| formula | case | functional | remark | result |
|---|---|---|---|---|
| breaking of the In-As bond in a cluster model of InAs, In(OH)$_{2}$(H$_{2}$O)-AsH$_{2}$, on reaction with HF in the aqueous phase | 3 additional explicit water molecules, 1 M etchant, pathway in which the metal first binds the incoming group | PBE0-D3(BJ)/SMD//B3LYP-D4 | this method missed its lab check; no saddle was found, so a constrained structure stands in for it; includes the metal's uptake of water; the metal may hold too few waters | G$_{rel}$ of the 1st TS (forming In–F bond, 25 °C, zero at separated reactants) 10.8 kJ/mol |
| the aqueous cleavage of the Ti-N bond of Ti(NH2)3-NHTi(NH2)3 (a cluster model of a nitrogen-rich nitride of Ti) by H3PO4 | 3 further explicit waters, etchant at 1 mol/L, a path on which the metal first binds the new group | ωB97M-V/SMD//B3LYP-D4 | this method missed its lab check; in ωB97M-V/SMD it lies below a neighboring minimum, so is no barrier from that side; includes the metal's uptake of water; the metal may hold too few waters; forms with a further bridge, which can be much lower, were left out | G$_{rel}$ of the 1st TS (forming Ti–O bond, 25 °C, zero at separated reactants) -378.2 kJ/mol |
| Si-C bond breaking by HF$_{2}$⁻ in the water-solvated SiF$_{3}$-CH$_{3}$ cluster model of a low-permittivity organosilicate | no further explicit waters, etchant at 1 mol/L, associative path | r2SCAN-D4/SMD//B3LYP-D4 | this method missed its lab check; no saddle was found, so a constrained structure stands in for it; in ωB97M-V/SMD it lies below a neighboring minimum, so is no barrier from that side; with so few waters the separated reactants lie too high, so the etchant seems too reactive | G$_{rel}$ of the 1st TS (forming Si–F bond, 25 °C, zero at separated reactants) 21.7 kJ/mol |
| OH⁻ attack on Ge(GeH$_{3}$)$_{2}$(SiH$_{3}$)–H (molecular model of SiGe) in water with rupture of the Ge–H bond | 3 additional explicit water molecules, 1 M etchant, direct pathway without adduct formation | LC-ωPBE-D3(BJ)/SMD//B3LYP-D4 | this method missed its lab check; no saddle was found, so a constrained structure stands in for it | G(TS1) − G(separated reactants) for Ge-O formation and Ge-H cleavage at 25 °C 132.0 kJ/mol |
| neutral Si–O bond hydrolysis in Si(OSiH$_{3}$)(OH)$_{2}$–OSiH$_{3}$ (SiO$_{2}$ cluster model) in water | model with 3 extra explicit waters, reacting associatively in pure water | ωB97M-V/SMD//B3LYP-D4 | this method missed its lab check; in ωB97M-V/SMD it lies below a neighboring minimum, so is no barrier from that side | G$_{rel}$ of the 1st TS (forming Si–O bond, 25 °C, zero at separated reactants) 49.5 kJ/mol; free energy of the second transition state (2 hydrogen transfers) with respect to the isolated reactants at 25 °C 85.8 kJ/mol; G$_{rel}$ of the 3rd TS (H transfer, T = 25 °C, zero at separated reactants) 78.4 kJ/mol; TS4 Gibbs energy ΔG referenced to the separate reactants at 25 °C (Si–O bond rupture) 76.5 kJ/mol |
| Si-Cl scission by HF$_{2}$⁻ (aq., SiH(SiH$_{3}$)$_{2}$-Cl cluster for post-halogen-etch Si) | 3 extra explicit H2O, [etchant] = 1 M, associative pathway | r2SCAN-D4/SMD//B3LYP-D4 | this method missed its lab check; no saddle was found, so a constrained structure stands in for it | relative Gibbs energy of TS1 (Si-F bond forming and H transfer, 25 °C, separated reactants taken as zero) 26.9 kJ/mol; Gibbs energy at 25 °C of the second transition state, where the silicon–chlorine bond breaks, referenced to infinitely separated reactants 32.1 kJ/mol |
| Ge-Ge scission by H2O(l) (Ge model cluster: Ge(GeH$_{3}$)$_{3}$-GeH$_{3}$) | pure water, 3 explicit water molecules added, direct reaction, no adduct formed | PBE0-D3(BJ)/SMD//B3LYP-D4 | this method missed its lab check; no saddle was found, so a constrained structure stands in for it | Gibbs free energy of TS1 (Ge–O formation, Ge–Ge cleavage and H transfer) relative to the separated reactants at 25 °C 187.8 kJ/mol |
| the aqueous cleavage of the Si-O bond of Si(OSiH3)3-OH (a cluster model of SiO2) by acid hydrolysis with H3O⁺ | 3 further explicit waters, etchant at 1 mol/L, associative path | ωB97M-V/C-PCM//B3LYP-D4 | this method missed its lab check; in ωB97M-V/SMD it lies below a neighboring minimum, so is no barrier from that side; probably too high, as the hydronium must stay beside the bond | G$_{rel}$ of the 1st TS (forming Si–O bond, 25 °C, zero at separated reactants) 72.4 kJ/mol |